| Formula | Symmetry | Theory | Result |
|---|---|---|---|
| trigonal S3Se4TeZn8 | P3m1 | r2SCAN | mass per unit volume 4.96 g/cm3; energy above the lowest-energy combination of other phases 36 meV per atom; cohesion energy 2.89 eV atom⁻¹ |
| rhombohedral C9Ca2Ta8 | R-3m | r2SCAN | mass per unit volume 11.38 g/cm3; energy above the lowest-energy combination of other phases 54 meV per atom; cohesion energy 7.73 eV atom⁻¹; D(EF) 0.31 per eV per atom |
| orthorhombic GaNaO6Si2 | Pbca | r2SCAN | mass per unit volume 3.90 g/cm3; energy above the lowest-energy combination of other phases 7 meV per atom; cohesion energy 5.72 eV atom⁻¹ |
| NiBe3 | I4/mmm | r2SCAN | mass per unit volume 4.26 g/cm3; energy above the lowest-energy combination of other phases 12 meV per atom; cohesion energy 4.30 eV atom⁻¹; D(EF) 0.23 per eV per atom |
| trigonal Cr5Mn2O12Sb | P-3m1 | r2SCAN+U | mass per unit volume 5.19 g/cm3; energy above the lowest-energy combination of other phases 36 meV per atom |
| monoclinic Li47MoO24 | Pm | r2SCAN | mass per unit volume 2.34 g/cm3; energy above the lowest-energy combination of other phases 167 meV per atom; cohesion energy 3.85 eV atom⁻¹ |
| trigonal FeGe2LaO7 | P3121 | r2SCAN+U | mass per unit volume 4.93 g/cm3 |
| HfZrC | R3m | r2SCAN | mass per unit volume 9.27 g/cm3; energy above the lowest-energy combination of other phases 36 meV per atom; cohesion energy 7.28 eV atom⁻¹; D(EF) 0.58 per eV per atom |
| monoclinic Mo3Na2O10 | C2/c | r2SCAN | mass per unit volume 3.82 g/cm3; energy above the lowest-energy combination of other phases 28 meV per atom; cohesion energy 5.30 eV atom⁻¹ |
| monoclinic O4RhTa | P2 | r2SCAN | mass per unit volume 8.73 g/cm3; energy above the lowest-energy combination of other phases 37 meV per atom; cohesion energy 6.26 eV atom⁻¹ |
| rhombohedral Cs2In5Ni3 | R-3m | r2SCAN+rVV10 | mass per unit volume 4.94 g/cm3; energy above the lowest-energy combination of other phases 36 meV per atom; cohesion energy 3.16 eV atom⁻¹; D(EF) 0.37 per eV per atom |
| Li2CaMg2HfN4 | P-3m1 | r2SCAN+rVV10 | mass per unit volume 4.94 g/cm3; energy above the lowest-energy combination of other phases 84 meV per atom; cohesion energy 4.66 eV atom⁻¹ |